Computed values

| crystal | symmetry | functional | result |
|---|---|---|---|
| hexagonal Zr3PtNiCuAl3 | P-6, no. 174 | DFT-r2SCAN | DOS near EF (about ±0.2 eV) 0.479 states/eV per atom; Voigt–Reuss–Hill shear modulus 69.76 GPa; VRH Young's modulus 180.8 GPa; stiffness matrix element C11 232.2 GPa; stiffness matrix element C12 85.84 GPa; stiffness matrix element C13 126.3 GPa |
| hexagonal U2Nb | P6/mmm, no. 191 | DFT-r2SCAN | DOS near EF (about ±0.2 eV) 1.417 states/eV per atom; average Fermi velocity 2.455 10⁵ m/s |